Simulation summary

CH3CH2I* → C2H5* + I* on ethylbenzene-precovered Mo(110) (1.7 molecules/nm²), 1.75 nm² cell, PhEt: ethylbenzene / optB88-vdW//rev-vdW-DF2 (remark: the same calculation in rev-vdW-DF2 missed its lab check on clean surfaces' barriers; a structure isn't fully relaxed; the search may have missed a lower arrangement of the layer; any barrier to entering the layer is left out) / energy of the activated complex relative to the reactant in the gas phase -1.08 eV
alpha-CaF2, Er_Ca / DD-RSH-CAM (remark: a lower state may be missing; this method missed its lab check on levels) / ZPL position for hole capture by a center of charge 0 11.88 eV / Franck–Condon relaxation energy on hole trapping by the 0 charge state 1.96 eV / average vibrational quantum for hole capture by a center of charge 0 46 meV / lower bound on the Huang–Rhys factor S for hole capture in charge state 0 42.5 / classical barrier for nonradiative hole capture in charge state 0 12.54 eV / emission maximum assuming radiative hole capture by a center of charge 0 9.91 eV
α-Ga2O3 (R-3c) with H on 2.08% of the O sites (1.3×10²¹ cm⁻³), periodic array of neutral dopants, at the undoped r2SCAN lattice / DFT-r2SCAN (remark: the same calculation in HSE06 missed its lab check) / SOC-induced change in the optical effective mass (undoped host, rigid-band approximation, same electron concentration) 0.0 %
the reaction Rh(acac)(cod)* → Rh(cyclo[CH2CH2CHCHCH2CHCHCH])(acac)* + H* on Rh(111) precovered with 11.4 Al per nm², 1.57 nm² cell, acac: acetylacetonate, cod: 1,5-cyclooctadiene / optB88-vdW//rev-vdW-DF2 (remark: the same calculation in rev-vdW-DF2 missed its lab check on clean surfaces' barriers; the layer has a lower arrangement that the search missed; the search may have missed a lower arrangement of the layer) / energy of the activated complex relative to the reactant in the gas phase -2.99 eV
amorphous In-Zn mixed oxide with a molar In-to-Zn ratio of 1:5, O atom (bonded to 2 In and 1 Zn at 1.90 to 2.13 Å), melt-quench model no. 5, without defects / LAK on r2SCAN geometries (remark: such values missed their lab check; a learned potential made the glass) / electric quadrupole coupling constant C_Q of the O-17 nucleus 2.58 MHz
GaP, Ge_P, charge 0, spin 1/2, about C1 symmetry, nucleus: Ge with 4 Ga at 2.38 to 2.52 Å, part of the defect and with the most spin / DFT-HSE06 (remark: sensitive to the k-mesh) / site spin magnetisation (Voronoi-cell integration) 0.263 electrons / atomic s spin population ρ_s (PAW sphere) 0.002 electrons / spin-up minus spin-down p occupation in the atom's PAW sphere 0.154 electrons / integrated d spin density inside the atomic PAW sphere 0.004 electrons
Si46N32C26H28 model of a-SiCN:H at 21 at% H, reaction Si-H + H2 → Si-H + H2 of one molecule with one Si-H bond, at one 1.49 Å bond picked for a low transition state, with the attacked Si bonded to 1 H, 1 N and 2 C, and the leaving H to 1 Si, at the transition state / r2SCAN+rVV10 (remark: the glass is a bond-switching model; other bonds change too) / q_Bader(attacked Si) 2.66 e / partial charge (Bader) on the leaving H -0.62 e / QTAIM charge of the molecule's attacking H atom -0.20 e / QTAIM charge of the transferred H atom 0.07 e
β-Si3N4(0001) with 6.0 NH2 and 6.0 NH per nm², reaction N-H* + SiH2Me2 → N-SiHMe2* + H2 (first ligand exchange), 1.50 nm² cell / transition-state theory on rev-vdW-DF2//r2SCAN+rVV10 (remark: r2SCAN+rVV10 missed its lab check on barriers) / log10 of the barrier-crossing rate in s⁻¹ per vacant site from the gas phase at 100 °C and 1 Torr -14.3 / log10 of the barrier-crossing rate in s⁻¹ per vacant site from the gas phase at 200 °C and 1 Torr -11.1 / log10 of the barrier-crossing rate in s⁻¹ per vacant site from the gas phase at 300 °C and 1 Torr -9.0 / log10 of the barrier-crossing rate in s⁻¹ per vacant site from the gas phase at 400 °C and 1 Torr -7.5 / log10 of the rate constant (s⁻¹) for reaction from the adsorbed state at 100 °C -6.6 / log10 of the rate constant (s⁻¹) for reaction from the adsorbed state at 200 °C -2.7
a shorted capacitor of wurtzite Al0.67Sc0.33N (0001) on Pt(111) and under Ti(0001), 8 cation planes thick, ordered alloy with zigzag chains of the rarer cation, fcc Pt and hcp Ti strained to fit the film, single domain, polarized toward the top interface, at the interface that the polarization points away from / r2SCAN+rVV10 (remark: not checked against measurements; an electrode reconstructed; an interface reacted) / areal density of Al(film)–Pt(electrode) contacts 21.7 per nm² / shortest contact distance between film Al and electrode Pt atoms 3.00 Å / interatomic distance averaged over Al(film)···Pt(electrode) contacts 3.04 Å
anatase TiO2, Fe_Ti, μ_tot(q = +2) = 4 μB, μ_tot(q = +1) = 3 μB / DFT-HSE06 (remark: the same atoms are lower as another defect; the spin is unsure; such energies were too low in their lab check) / vertical photoluminescence energy for electron capture at charge +2 1.73 eV
FE Hf0.5Zr0.5O2(001) (Pca2_1) between Si-terminated CoSi2(001) plates with no voltage across them, 8 cation planes thick, ordered alloy, fluorite-type CoSi2 strained to fit the film, abrupt single-domain model, polarization counted from cubic fluorite, with 1/2 O removed for each outermost cation at its top interface, polarized away from the top interface, at the interface that the polarization points toward / r2SCAN+rVV10 (remark: not checked against measurements; the electrode is strained by up to 5.1%) / areal density of O(film)–Si(electrode) contacts 7.6 per nm² / shortest contact distance between film O and electrode Si atoms 1.73 Å / interatomic distance averaged over O(film)···Si(electrode) contacts 1.73 Å / areal density of Hf(film)–Si(electrode) contacts 15.1 per nm² / shortest contact distance between film Hf and electrode Si atoms 2.83 Å / interatomic distance averaged over Hf(film)···Si(electrode) contacts 2.97 Å
vapor-phase conversion of Pt(CH3)2(CO) and N2O to PtO(CH3)2(CO) and N2 via oxygen transfer / PW6B95-D3(BJ)//ωB97X-D3(BJ) (remark: the same calculation in ωB97M-V missed its lab check on activation energies; a lower saddle may exist; a far lower saddle may exist) / Δ‡H at 298 K (singlet PES, referenced to separated reactants) 145.3 kJ/mol
cubic NiSi2 (Fm-3m, #225), fluorite, sheared on the (001) plane in the [110] direction, all other stresses relaxed to zero / DFT-r2SCAN / true shear stress at a shear strain of 1.4% 1.41 GPa / true shear stress at a shear strain of 3.5% 3.32 GPa / true shear stress at a shear strain of 7% 5.93 GPa / true shear stress at a shear strain of 10.5% 8.25 GPa / true shear stress at a shear strain of 14% 10.3 GPa / true shear stress at a shear strain of 17.5% 12.6 GPa
Zr_ad on free-standing ML h-BN / rev-vdW-DF2 (remark: the electrons may not be bound; such values missed their lab check) / trap level E_t − E_v (0/−1) 4.20 eV / defect level ε(0/-1) with respect to the vacuum level -1.77 eV
rutile TiO2 with 1 Y for Ti and 1 Sb for Ti in 16 formula units, lowest arrangement found, stress-free, space group Cm, the ideal rutile cell's axes a ≤ b / DFT-PBEsol (remark: the same calculation in PBEsol on the r2SCAN+rVV10 structure missed its lab check; the rutile cell can't hold a distortion that may lower it) / ε_∞,aa 6.67 / b-axis optical permittivity 6.67 / c-axis electronic dielectric constant 7.71
non-crystalline In–Ga–Zn oxide with [In]:[Ga]:[Zn] = 2:1:2, O atom (bonded to 3 In and 1 Zn; 2.72 Å from the defect) at two interstitial H from a split H2 (charge 0; as one H on metal and a hydroxyl; the metals nearest to either H are Zn at 1.6 Å, In at 2.7 Å, In at 2.8 Å, Zn at 2.8 Å and In at 3.1 Å) / DFT-r2SCAN (remark: such values missed their lab check; a learned potential made the glass) / electric quadrupole coupling constant C_Q of the O-17 nucleus -2.87 MHz / EFG asymmetry parameter η 0.77